Computed values

We ran MACE-MPA-0 (machine-learned potential) on Cd$_{3}$MgS$_{4}$ (space group P$\bar{4}$3m) and found that its formation energy is -0.84 eV/atom.

When SnZrSe$_{2}$S$_{2}$ (space group Pm) ((1,1) superlattice) is calculated with PBE+D3(BJ), the formation energy is -0.92 eV/atom.

We ran DFT (PBEsol) on Al$_{4}$Ba (space group I4/mmm) and found that its formation energy is -0.24 eV/atom. When Al4Ba (I4/mmm) is measured, the formation enthalpy is -28 kcal/mol (298 K).

When Ga$_{3}$Al$_{3}$P$_{4}$As$_{2}$ (space group Cm) ((1,1) superlattice) is calculated with PBEsol+D3(BJ) (remark: doubtful: it includes the strain energy of another functional's geometry), the formation energy is -0.39 eV/atom.

When Zn$_{2}$Cd$_{4}$PtPd (space group Pmm2) ((1,1) superlattice) is calculated with PET-MAD-S 1.6 (machine-learned potential), the formation energy is -0.22 eV/atom.

We ran DFT (PBEsol) on NbTaAg$_{2}$O$_{6}$ (space group R$\bar{3}$) ((1,1) superlattice) and found that its formation energy is -1.99 eV/atom.

When the titanium aluminum bismuth antimonide Ti$_{4}$Al$_{2}$BiSb (space group Pmmm) ((1,1) superlattice) is calculated with DFT (PBE), the formation energy is -0.18 eV/atom.

When Al$_{2}$SbAs (space group P$\bar{4}$m2) ((2,2) superlattice) is calculated with DFT (PBEsol), the formation energy is -0.24 eV/atom.

We ran vdW-DF-C09 on Pt$_{6}$SbAs (space group P4/nmm) ((2,2) superlattice) (remark: doubtful: it includes the strain energy of another functional's geometry) and found that its formation energy is -0.04 eV/atom.

When FeMnS$_{2}$O$_{8}$ (space group Amm2) ((2,2) superlattice) is calculated with DFT (PBE), the formation energy is -1.32 eV/atom.

We ran DFT (PBE) on Zr$_{2}$TiHfN$_{4}$ (space group P$\bar{6}$m2) ((1,1) superlattice) and found that its formation energy is -1.65 eV/atom.

When Ge$_{4}$S$_{4}$Se$_{3}$Te (space group P3m1) is calculated with PBE+D3(BJ), the formation energy is -0.23 eV/atom.

When AgCoBa$_{2}$As$_{2}$ (space group Pmm2) is calculated with DFT (PBEsol), the formation energy is -0.61 eV/atom.

When Au$_{2}$ThEr (space group Pmma) ((1,1) superlattice) is calculated with DFT (r2SCAN) (remark: doubtful: it includes the strain energy of another functional's geometry), the formation energy is -0.82 eV/atom.

We ran DFT (PBEsol) on ordered Ga$_{0.5}$Al$_{0.25}$In$_{0.25}$As$_{0.5}$Sb$_{0.5}$ (space group Pm) ((2,2) superlattice) and found that its formation energy is -0.19 eV/atom.

When NaSbSe2 (space group Pmmn) is calculated with revTPSS, the formation energy is -0.68 eV/atom.